| crystal | space group | system | functional | remark | result |
|---|---|---|---|---|---|
| GaN | - | Ca-Li pair (Ca_Ga–Li_i), charge +1, spin 1/2, about Cs symmetry, nucleus: N with 3 Ga at 1.96 to 2.00 Å and 1 Ca at 2.17 Å, with the most spin | HSE06 | - | net p-electron spin within the atom's projector augmented-wave sphere 0.516 electrons |
| alpha-quartz O2Si | No. 154 | F-Ge pair (F_O–Ge_Si), lowest-energy configuration for each charge state | HSE06 | the supercell may bias an open shell's anisotropy; not checked against measurements | dE_f/dε for biaxial strain in the (001) plane, tension positive, q = 0 -76 meV/%; strain derivative of the defect formation energy for uniaxial stress along [100] (tensile strain positive), charge state 0, minimum over defect orientations -51 meV/%; strain sensitivity of the defect formation energy under [100] uniaxial tensile stress, signed maximum over orientations (q = 0) -23 meV/% |
| an O vacancy with added Cl near the interface of amorphous HfO2 on amorphous InGaZnO4 | - | 5.7 Å into the amorphous HfO2 from interface 1 | HSE06 | one site in one model; a metastable level; the passivant doesn't stay bonded at the defect; the defect moves or rebonds away from this site; includes a wider rearrangement of the stack; its depth differs with its charge; this method missed its lab check | (+3/+2) charge transition level above the VBM of amorphous InGaZnO4 1.98 eV |
| Ni3Si | Pm-3m | interstitial I, another low site, I takes a site of Si and pushes that atom out, I next to 12 Ni, host Si/Ni displaced off the lattice sites, 0.02 Å from the nearest ideal Si site | r2SCAN | - | QTAIM atomic charge q(I) 0.01 e; volume of the I atom's Bader basin 16.8 Å^3 |
| baddeleyite (O2Zr) | - | Ta on the Zr site (Ta_Zr), charge 0, spin 1/2, about C1 symmetry, nucleus: O with 1 Ta at 2.15 Å and 3 Zr at 2.18 to 2.29 Å, 2.15 Å from the atom with the most spin | HSE06 | - | ¹⁷O isotropic hyperfine coupling constant 1.64 MHz; uniaxial hyperfine constant b of the oxygen-17 nucleus (A∥ = a + 2b) -4.05 MHz; ¹⁷O quadrupole coupling constant -1.19 MHz; electric field gradient asymmetry parameter 0.42; Voronoi spin population of the atom 0.041 electrons; net p-electron spin within the atom's projector augmented-wave sphere 0.008 electrons |
| S2Sn | No. 164 | 1T polytype, pulled in tension in the [10-10] direction, other stresses relaxed | optB88-vdW | the same calculation in r2SCAN+rVV10 missed its lab check; in r2SCAN+rVV10 an instability sets in before the peak | ideal tensile strength (first maximum of the true stress) 9.35 GPa |
| amorphous mixed oxide of indium, gallium and zinc in the atomic proportions 1:4:1 | - | O atom (bonded to 1 In and 2 Ga; 3.84 Å from the defect) at an O vacancy (charge 0; the missing O was bonded to 3 Ga; nearest metals Ga at 1.5 Å, Ga at 1.7 Å, Ga at 2.5 Å, Ga at 3.3 Å and Ga at 3.5 Å) | LAK on r²SCAN geometries | such values missed their lab check; a learned potential made the glass | ¹⁷O NMR quadrupolar coupling parameter C_Q 2.89 MHz |
| bare Ta(110) | - | surface Ta atom (bonded to 10 Ta, and to 2 C and 2 O of the adsorbate; level with the adsorbate-free surface's top heavy atom) beside reacted W(CO)6 (split into C5O5W (on Ta) and CO (on Ta)), coverage 0.81 per nm² | r²SCAN on r²SCAN+rVV10 geometries | other products may be lower | ground-state q_Bader(Ta) 0.70 e; Q_Bader of Ta (final state, incl. core-hole charge) 0.00 e |
| BH3* → BH2* + H* on Ir(211) with 1.6 hfac ligands per nm² preadsorbed | - | 1.82 nm² cell, hfac: hexafluoroacetylacetonate | harmonic transition-state theory on r²SCAN+rVV10//rev-vdW-DF2 | the same calculation in rev-vdW-DF2 missed its lab check on clean surfaces' barriers; an adsorbed state may be short-lived; no saddle, as the path falls straight to the products; may be too fast, as any rise to the separated fragments isn't counted; a reactant or product has no intact minimum; further bonds break past the saddle | log10(k_rev/s⁻¹) at 300 °C, per site at unit coverages 11.8 |
| near-interface V_O–H defect in the Al2O3/GaN(0001) stack | - | interface 2 between GaN (N face, (000-1)) and amorphous Al2O3, 1.1 Å into the Al2O3 | HSE06 | one site in one model; the passivant doesn't stay bonded at the defect; its depth differs with its charge | integrated spin density in charge state +1 0.00 μB; minimum bond length at the H atom (H–N bond), charge state +1 1.029 Å; partial charge of the hydrogen atom from intrinsic atomic orbitals, charge state +1 0.32 e |
| hydroxylated (001) surface of monoclinic HfO2 with 7.6 bridging OH groups per nm² | - | C atom (bonded to 3 H and N; one of 6 alike) of intact adsorbed HfCp(NMe2)3, adsorbed at a surface density of 0.95 × 10¹⁴ per cm² | HSE06 ΔSCF on r²SCAN+rVV10 geometries | not checked against measurements; partly dissociated, with a bond stretched by over 18%; at best metastable, as a reacted form is lower | BE(C 1s) − BE(C 1s of C bound to 3 H and one N in gas-phase HfCp(NMe2)3) -0.55 eV |
| freestanding rutile-type GeO2 (P42/mnm) nanosheet with (110) faces and a thickness of 6 cation layers | - | 2×1, bare, 2 La for Ge and 1 O vacancy per cell (36 Å²), dopants in the cation layer just beneath the outermost one | r²SCAN+rVV10 | not checked against measurements | average effective coordination number (ECN) of lanthanum atoms 7.35; average La bond length 2.513 Å; avg. La partial charge (Bader) 2.26 e; La–La NN distance 3.93 Å; shortest La–V_O distance 0.98 Å; mean Δ(bond vector) far from dopants 0.01 Å |